Formula; Space group; System; Theory; Remark; Result; experiment
(11-20) wurtzite MgO surface; -; 9.9 Å film; revPBE+D3(BJ); doubtful: it includes the strain energy of another functional's geometry; E_surf 1.96 J m-2; MgO (Fm-3m): mean surface energy = 1.04 J/m² (powder, smoke particles, heat of solution)
(001) monoclinic AuCu5 surface; P2/m, No. 10; 6.4 Å film; PET-MAD-S 1.6 (machine-learned potential); -; E_surf 1.69 J m-2; -
rhombohedral SnSb2Te4; R-3m, No. 166; sheet, 1 layer; LAK; doubtful: it includes the strain energy of another functional's geometry; formation enthalpy -0.05 eV atom⁻¹; -
(100) tetragonal Ga5P4Sb surface; I-4m2, No. 119; 3.9 Å film; DFT (PBEsol); -; "average nearest-neighbor distance 2.312 Å; extent of the slab's atomic coordinates along the surface normal 7.361 Å; shortest interatomic distance 2.275 Å"; -